DFT (r2SCAN) run on TlCuZrSe3 (Cmcm), temperature: 300 finished: lattice thermal conductivity along the most conductive direction at room temperature (BTE, r2SCAN) = 1.50 W m-1 K-1, lowest directional κL at room temperature (r2SCAN, phonon BTE) = 0.37 W m-1 K-1, κL,max/κL,min at room temperature (r2SCAN, BTE) = 4.05, r2SCAN-BTE orientationally averaged lattice thermal conductivity at room temperature in the isotopically pure limit = 1.05 W m-1 K-1, r2SCAN average phonon linewidth-to-frequency ratio at room temperature = 5.5 %, relative coherence contribution to the lattice thermal conductivity at room temperature (r2SCAN) = 19 %
DFT (r2SCAN) run on zinc-blende BeS (F-43m) finished: lattice thermal conductivity along the most conductive direction at room temperature (BTE, r2SCAN) = 150.10 W m-1 K-1, thermal-conductivity-weighted median phonon mean free path at room temperature from r2SCAN BTE calculations = 154.0 nm, r2SCAN-BTE orientationally averaged lattice thermal conductivity at room temperature in the isotopically pure limit = 162.73 W m-1 K-1, four-phonon scattering rate of heat-carrying phonons normalized to their total rate at room temperature (Boltzmann equation, r2SCAN functional) = 5 %, κ_lat along the a axis at room temperature from the phonon Boltzmann equation in r2SCAN = 150.10 W m-1 K-1, phonon thermal conductivity along b at room temperature from r²SCAN Boltzmann transport calculations = 150.10 W m-1 K-1